According to DFT-PBEsol, CuInSSe in Cc has an average volume per atom of 22.3 Å3/atom.